Calculated properties

formula & case & method & energy of the S = 3/2 state relative to the S = 1/2 state [kJ/mol] \\
\hline
gaseous Ru(C5H6ClO2)3 (C5H6ClO2 has SMILES CC(=O)C(Cl)=C(C)[O-]) & from the crystal with space group C2/c, 2 formula units per primitive cell, hypothetical packing copied from the Fe analogue & r²SCAN on an unrelaxed geometry taken from a crystal & 183 \\